Computed values

formula	space group	theory	remark	net magnetic moment [μB/atom]
ZrTa₃C₄	R3̄m	r²SCAN	-	0.00
In2SnS	I-42d	r2SCAN+rVV10	-	0.00
NiGaCrO₄	P4₁22	r2SCAN+U	-	0.00
Eu₂Pd₃AuGa₄	P4mm	r²SCAN	the magnetic order is undecided	0.00
BaCa₂P₂	P3̄m1	r²SCAN	-	0.00
BaMgSe2	Cmcm	r2SCAN+rVV10	-	0.00
Fe₁₄AlGe	Cmmm	r²SCAN	-	2.24
Co3RuGa4	Pmmm	r²SCAN	-	0.00